low-density a-InGaZnO$_4$ model with ρ = 5.24 g·cm⁻³, O atom (bonded to 4 In; 3.46 Å from the defect) at an O vacancy (charge 0; the missing O was bonded to 1 In and 2 Zn; nearest metals In at 1.7 Å, Zn at 1.7 Å, Zn at 2.9 Å, Ga at 3.1 Å and Ga at 3.3 Å) by r²SCAN (remark: not checked against measurements; a learned potential made the glass; with the core hole its sign may differ) -> initial-state ΔBE(O 1s) vs. the O mean in the defect-free film 0.03 eV, initial-state O 1s core-level shift (CLS) from the same atom's binding energy in the pristine structure -0.29 eV
gas-phase reaction PdI$_2$⁻ → PdI + I⁻ by ωB97M-V//ωB97X-D3(BJ) (remark: not checked against measurements; unsure, as CCSD(T) disagrees) -> 0 K dissociation energy 2.47 eV
the reaction MoCl* → Mo* + Cl* on Mo(110) precovered with 23.2 B per nm², 1.12 nm² cell by r2SCAN+rVV10//rev-vdW-DF2 (remark: this method puts whole depositions too far uphill) -> Δ$_r$E for separately adsorbed species 1.52 eV
outward diffusion of N at the ferromagnetic Co(0001) surface, from the preferred subsurface site in the top 2.15 Å to the preferred adsorption site, at 2.1 N atoms per nm² by RPBE on rescaled rev-vdW-DF2 geometries -> ZPE-uncorrected overall barrier 0.38 eV
amorphous In-Ga-Zn-O (In:Ga:Zn = 1:2:1), O atom (of a hydroxyl; neighbours Zn at 1.94 Å (which has 4 O), Ga at 1.96 Å (5 O), Zn at 2.23 Å (5 O); H at 0.978 Å; 0.98 Å from the defect) at interstitial H (charge +1; as a hydroxyl; nearest metals Ga at 2.3 Å, Zn at 2.4 Å, Ga at 2.5 Å, Zn at 2.7 Å and Ga at 2.9 Å), smeared by 1 eV, energy axis anchored to the peak position measured for ZnO by LAK with a full core hole on r2SCAN geometries (remark: not checked against measurements; a learned potential made the glass) -> cross section at the 1st of 3 maxima in the O K-edge NEXAFS spectrum 1.44 Mb, cross section at the 2nd of 3 maxima in the O K-edge NEXAFS 1.35 Mb, O K-edge XAS peak height (absolute cross section, 3rd of 3 peaks) 0.50 Mb
reaction Co(tmeda)* → Co(CH3N(CH3)CH2CHN(CH3)CH3)* + H* on Al/Co-terminated CoAl(110), tmeda: tetramethylethylenediamine by rev-vdW-DF2 (remark: this method missed its lab check; the barrier may be too low, as DFT didn't follow the whole path) -> reaction barrier measured from the adsorbed reactant 0.99 eV
amorphous Zn2SiO4, reaction Si-O + H2O → Si-OH + H-O of one molecule with one Si-O bond, at one 1.59 Å bond picked for a low product, with the attacked Si bonded to 4 O, and the leaving O to 1 Si and 1 Zn at an angle of 145° to the bond, in the product by r2SCAN+rVV10 (remark: a learned potential made the glass; other bonds change too; the molecule splits at another bond first) -> atoms-in-molecules (AIM) charge on the Si undergoing attack 3.23 e, net Bader charge on the departing O -1.26 e, net Bader charge on the reacting molecule's O -1.47 e, net Bader charge on the transferring H 0.62 e
gaseous ZrCpMe, name: (cyclopentadienyl)(methyl)zirconium by ωB97X-D3(BJ) -> zero-point energy 3.184 eV